| Formula | System | Theory | Distance between Na and its nearest neighbor Te in the -1 charge state [Å] | Distance of the Na atom from the lattice site, charge -1 [Å] |
|---|---|---|---|---|
| α-germanium monotelluride | Na_Ge defect | DD-RSH-CAM | 3.05 | 0.16 |